LaYO3 (P3m1), (0001) in-plane biaxial strain of -1.5% / r²SCAN / calculated Eg^dir 4.956 eV
MoRu (P-6m2) / GGA-PBEsol / calculated bandgap 0.00 eV [lab value: Mo0.5Ru0.5 (alloy): band gap = 0 eV (a metal, no gap)]